formula & space group & theory & result \\
\hline
CsBiCdCl$_{6}$ & P312 & r2SCAN+rVV10 & quadrupole coupling size (Bi) 8.47 MHz; highest NQR line (Bi) 1.41 MHz; field gradient Vzz (Cd) -0.40 ×10²¹ V/m²; field gradient's asymmetry (Cd) 0.00; field gradient Vzz (Cl) -8.09 ×10²¹ V/m²; field gradient's asymmetry (Cl) 0.70 \\
Na$_{4}$Sc$_{3}$AlTe$_{8}$ & R-3m & r2SCAN+rVV10 & quadrupole coupling size (Al) 1.31 MHz; highest NQR line (Al) 0.392 MHz \\
KTc$_{2}$O$_{2}$F$_{9}$ & P2/c & r2SCAN+rVV10 & quadrupole coupling size (Tc) 59.8 MHz; highest NQR line (Tc) 9.97 MHz; field gradient Vzz (O) -4.39 ×10²¹ V/m²; field gradient's asymmetry (O) 0.09; quadrupole coupling size (O) 2.72 MHz; highest NQR line (O) 0.814 MHz \\
Zr2Mn3Ge & P63/mmc & r²SCAN & quadrupole coupling size (Mn) 22.7 MHz; highest NQR line (Mn) 6.42 MHz; field gradient Vzz (Ge) -3.49 ×10²¹ V/m²; field gradient's asymmetry (Ge) 0.17; quadrupole coupling size (Ge) 16.6 MHz; highest NQR line (Ge) 2.75 MHz \\
RbBaInBr6 & P-31c & r2SCAN+rVV10 & quadrupole coupling size (Ba) 36.5 MHz; highest NQR line (Ba) 18.3 MHz; field gradient Vzz (In) -0.30 ×10²¹ V/m²; field gradient's asymmetry (In) 0.00; quadrupole coupling size (In) 5.58 MHz; highest NQR line (In) 0.931 MHz \\
CoSc$_{2}$IrO$_{8}$ & Cmmm & r2SCAN+U & quadrupole coupling size (Sc) 9.92 MHz; highest NQR line (Sc) 2.08 MHz \\
VNi2Pt & I4/mmm & r²SCAN & quadrupole coupling size (Ni) 0.222 MHz; highest NQR line (Ni) 0.111 MHz \\
Ba$_{2}$Pd$_{6}$AuBi & R-3 & r²SCAN & quadrupole coupling size (Pd) 162 MHz; highest NQR line (Pd) 48.0 MHz; field gradient Vzz (Bi) -23.7 ×10²¹ V/m²; field gradient's asymmetry (Bi) 0.00; quadrupole coupling size (Bi) 241 MHz; highest NQR line (Bi) 40.2 MHz \\
Ag3MnI2F6 & C2/m & r2SCAN+U & quadrupole coupling size (I) 507 MHz; highest NQR line (I) 152 MHz \\
TiPdCu$_{2}$Zn & P2$_{1}$/m & r²SCAN & quadrupole coupling size (Pd) 74.6 MHz; highest NQR line (Pd) 21.8 MHz; field gradient Vzz (Zn) 1.22 ×10²¹ V/m²; field gradient's asymmetry (Zn) 0.42; quadrupole coupling size (Zn) 3.59 MHz; highest NQR line (Zn) 1.04 MHz \\
Sr$_{2}$NiSbO$_{6}$ & C2/m & r2SCAN+U & quadrupole coupling size (Ni) 8.70 MHz; highest NQR line (Ni) 4.35 MHz; field gradient Vzz (Sb) -9.74 ×10²¹ V/m²; field gradient's asymmetry (Sb) 0.09; quadrupole coupling size (Sb) 128 MHz; highest NQR line (Sb) 38.3 MHz \\
HfTiAg & P4/nmm & r²SCAN & quadrupole coupling size (Ti) 20.7 MHz; highest NQR line (Ti) 4.43 MHz; field gradient Vzz (Ag) -4.73 ×10²¹ V/m²; field gradient's asymmetry (Ag) 0.01 \\
NaSc(CN2)2 & Pbcn & r²SCAN & quadrupole coupling size (Sc) 3.60 MHz; highest NQR line (Sc) 0.713 MHz; field gradient Vzz (C) -4.13 ×10²¹ V/m²; field gradient's asymmetry (C) 0.02 \\
Hf2ZrZn9 & R-3m & r²SCAN & quadrupole coupling size (Zr) 11.8 MHz; highest NQR line (Zr) 3.54 MHz \\
RbLuF$_{4}$ & Cmcm & r²SCAN & quadrupole coupling size (Lu) 1608 MHz; highest NQR line (Lu) 344 MHz \\
GdCuAl$_{2}$ & Cmmm & r²SCAN & quadrupole coupling size (Cu) 3.35 MHz; highest NQR line (Cu) 1.85 MHz \\
Pd2ZnBi & P4/mmm & r²SCAN & quadrupole coupling size (Zn) 7.09 MHz; highest NQR line (Zn) 2.13 MHz; field gradient Vzz (Bi) -1.28 ×10²¹ V/m²; field gradient's asymmetry (Bi) 0.00; quadrupole coupling size (Bi) 13.0 MHz; highest NQR line (Bi) 2.17 MHz \\
HfTaNi6 & P-6m2 & r²SCAN & quadrupole coupling size (Ta) 959 MHz; highest NQR line (Ta) 206 MHz \\
HfTa$_{2}$Cr$_{8}$Al & P3m1 & r²SCAN & quadrupole coupling size (Al) 0.378 MHz; highest NQR line (Al) 0.113 MHz \\
Co$_{5}$V$_{2}$O$_{8}$(OH)$_{4}$ & C2/m & r2SCAN+U & quadrupole coupling size (H) 0.286 MHz; highest NQR line (H) 0.216 MHz \\
CaInPuCl$_{6}$ & P-31c & r2SCAN+U & quadrupole coupling size (In) 3.59 MHz; highest NQR line (In) 0.589 MHz; field gradient Vzz (Cl) -3.91 ×10²¹ V/m²; field gradient's asymmetry (Cl) 0.62; quadrupole coupling size (Cl) 7.73 MHz; highest NQR line (Cl) 4.10 MHz \\
TiNbS$_{4}$ & C2/m & r2SCAN+rVV10 & quadrupole coupling size (Nb) 45.7 MHz; highest NQR line (Nb) 7.59 MHz \\
LaNiGa & C2/m & r²SCAN & quadrupole coupling size (Ni) 36.4 MHz; highest NQR line (Ni) 18.5 MHz; field gradient Vzz (Ga) -6.81 ×10²¹ V/m²; field gradient's asymmetry (Ga) 0.96; quadrupole coupling size (Ga) 28.2 MHz; highest NQR line (Ga) 16.1 MHz \\
C10H18N2O8Zn & P21/c & r2SCAN+rVV10 & quadrupole coupling size (Zn) 9.89 MHz; highest NQR line (Zn) 2.94 MHz \\
SrCuPS$_{4}$ & I-4 & r2SCAN+rVV10 & quadrupole coupling size (Cu) 10.3 MHz; highest NQR line (Cu) 5.17 MHz; field gradient Vzz (P) 1.26 ×10²¹ V/m²; field gradient's asymmetry (P) 0.00; field gradient Vzz (S) 18.5 ×10²¹ V/m²; field gradient's asymmetry (S) 0.03 \\
LaGaF$_{6}$ & R-3m & r²SCAN & quadrupole coupling size (Ga) 8.90 MHz; highest NQR line (Ga) 4.45 MHz; field gradient Vzz (F) -7.94 ×10²¹ V/m²; field gradient's asymmetry (F) 0.99 \\
CaEu$_{2}$V$_{2}$O$_{8}$ & R-3m & r²SCAN & quadrupole coupling size (Eu) 663 MHz; highest NQR line (Eu) 199 MHz; field gradient Vzz (V) -0.26 ×10²¹ V/m²; field gradient's asymmetry (V) 0.00; quadrupole coupling size (V) 0.330 MHz; highest NQR line (V) 0.071 MHz \\
Sc$_{2}$MnRh$_{9}$ & P4/mmm & r²SCAN & quadrupole coupling size (Mn) 2.57 MHz; highest NQR line (Mn) 0.715 MHz \\
Au$_{3}$InGe & P2$_{1}$/m & r²SCAN & quadrupole coupling size (Ge) 60.2 MHz; highest NQR line (Ge) 9.58 MHz \\
Mg$_{2}$NiIr & P4/mmm & r²SCAN & quadrupole coupling size (Ni) 6.32 MHz; highest NQR line (Ni) 3.16 MHz \\
SrNiN$_{3}$ & C2/m & r²SCAN & quadrupole coupling size (Ni) 28.4 MHz; highest NQR line (Ni) 14.5 MHz \\
InICl$_{2}$ & P-1 & r2SCAN+rVV10 & quadrupole coupling size (I) 791 MHz; highest NQR line (I) 232 MHz \\